According to DFT-r2SCAN, SrGe2B2O8 (Pnma) has a bulk modulus K of 95 GPa.
According to r2SCAN+rVV10, CsHg4 (I4/mmm) has a bulk modulus K of 24 GPa.
At the DFT-r2SCAN level, Ir3Pt5P3 (R3m) shows a bulk modulus K of 245 GPa.
According to r2SCAN+rVV10, La<sub>4</sub>YAu<sub>2</sub>Bi (C2/m) has a bulk modulus K of 54 GPa.
According to r2SCAN+rVV10, CsSc<sub>10</sub>Te<sub>12</sub> (P2/m) has a bulk modulus K of 38 GPa.
According to DFT-r2SCAN, ScRh3Ge2 (P-3m1) has a bulk modulus K of 167 GPa.
At the DFT-r2SCAN level, CoPdN (P4/mmm) shows a bulk modulus K of 215 GPa.
At the DFT-r2SCAN level, WB<sub>3</sub> (tungsten triboride) (P-3m1) shows a bulk modulus K of 312 GPa.